DFT results

Compound & Space group & System & Functional & Remark & Result \\
\hline
perovskite superlattice with SrTiO$_{3}$ and BaZrO$_{3}$ layered parallel to the (111) plane & - & (2/2) cation-plane superlattice, fully relaxed to zero stress, SG P1, pseudocubic setting a ≤ b ≤ c, single-domain, 0 K, constant strain & PBEsol & the same calculation in r2SCAN+rVV10 missed its lab check; functionals disagree on how polar it is; the cell is polar, so this may be a frozen ferroelectric's response; omits the quantum motion that keeps real SrTiO3 non-polar & mean static relative permittivity 296; out-of-plane static dielectric constant 119; static ε$_{r}$ (E ∥ a) 252; static dielectric constant along b 323; static dielectric constant along c 312 \\
reaction MoCp(CO)2(NO)* → Mo(CO)2(NO)* + (Cp)* on Mo(321) precovered with 10.8 NH per nm² & - & cell cross-section 1.67 nm^2 & harmonic transition-state theory on optB88-vdW//rev-vdW-DF2 & the same calculation in rev-vdW-DF2 missed its lab check on clean surfaces' barriers; the barrier may be far too high, as the path may not begin at the reactant's lowest pose; only an estimate, as no saddle converged; may be too fast, as any rise to the separated fragments isn't counted & log₁₀ of the reaction probability per gas-surface collision at 300 °C, without blocking by the layer -10.2 \\
bilayer of BiTeBr (Br-Bi-Te from the bottom) on BiTeBr (Te-Bi-Br from the bottom) sliding from AbC AbC to AbC BcA stacking & - & stacking order: bottom → top, anions: uppercase & LDA & not checked against measurements; the LDA lacks long-range dispersion & AbC AbC stacking interlayer binding energy 8.48 meV Å⁻² \\
ordered Ga$_{0.75}$Al$_{0.25}$P & P$\bar{4}$3m & Nb-for-Al substitution (NbAl), alloy with an ordered atomic arrangement & r²SCAN with HSE06 band edges & less sure for a partly filled d or f shell & (+/0) charge transition level above the VBM 0.71 eV; (+/0) charge transition level below the CBM 1.58 eV \\